Calculations on Ca5Cr3O12Cl (P63) with r²SCAN+U yield an average QTAIM charge of Ca of 1.64 e, an average QTAIM charge of Cr of 2.09 e, an average QTAIM charge of Cl of -0.82 e and an average QTAIM charge of O of -1.14 e.

Calculations on FeCo14Ni (Amm2) with r²SCAN yield an average QTAIM charge of Fe of 0.35 e, an average QTAIM charge of Co of -0.01 e and an average QTAIM charge of Ni of -0.25 e.